Computed values

With r²SCAN, we obtain for ThIrAl (P-62m) a field gradient Vzz (Th) of 29.0 ×10²¹ V/m², a field gradient's asymmetry (Th) of 0.75, a quadrupole coupling size (Th) of 2183 MHz, a highest NQR line (Th) of 602 MHz, a field gradient Vzz (Al) of -2.08 ×10²¹ V/m² and a field gradient's asymmetry (Al) of 0.78.

With r²SCAN, we obtain for orthorhombic Sc5MgIn4 intermetallic (Pmmm, no. 47) an elastic constant (C44) of 60.7 GPa, an elastic constant (C55) of 46.3 GPa and an elastic constant (C66) of 60.2 GPa.

With r²SCAN+rVV10, we obtain for triclinic C12H16Br2O2 (P-1, no. 2) an electrons per atom (filled shells, Br 4p) of 5.0 and a band centre from the valence band top (filled shells, Br 4p) of -2.81 eV.

Calculations on monoclinic Sc4ZrRh intermetallic (C2/m, no. 12) with r²SCAN yield a plasma frequency of 2.81 eV, a rms Fermi velocity of 2.80 ×10⁵ m/s, a resistivity times mean free path of 18.6 ×10⁻¹⁶ Ω m², a lowest plasma frequency of 2.22 eV, a highest plasma frequency of 3.51 eV and a resistivity times mean free path along best axis of 12.5 ×10⁻¹⁶ Ω m².

With r²SCAN, we obtain for tetragonal Ge3O4 (P42/mbc, no. 135) an electron density of states mass of 0.38 m_e, an effective density of conduction states at 300 K of 5.9e+18 per cm³, a distance to the next conduction band of 0.15 eV, a hole mass of 2.1 m_e, a hole density of states mass of 5.4 m_e and an effective density of valence states at 300 K of 3.1e+20 per cm³.

With r²SCAN, we obtain for tetragonal erbium sulfide (ErS2) (P4/nmm, no. 129) a unscreened plasma energy of free electrons of 5.57 eV, a least unscreened plasma energy over polarisations of 0.18 eV, a lowest plasmon of 2.59 eV, a width of clear window above plasmon of 0.00 eV, a plasmonic quality −ε1/ε2 at 633 nm of 0.62 and a sunlight absorbed by an opaque piece of 44 %.

Calculations on Sc2GeTe4 (C2/m) with r²SCAN+rVV10 yield a bulk modulus of 43 GPa.

Calculations on HfMoCo4 (F-43m) with r²SCAN + spin-orbit coupling yield an orbital moments (spins along a, Hf) of -0.014 μB, an orbital moments (spins along a, Mo) of -0.028 μB and an orbital moments (spins along a, Co) of 0.097 μB.